Calculated properties

Compound, Space group, Method, Density of states within about 0.2 eV of the Fermi level [states/eV per atom], Mean Fermi velocity [10⁵ m/s], Energy relative to the I41md structure [meV/atom]
TaAs, P63mc, PBE, 0.771, 2.396, 771.4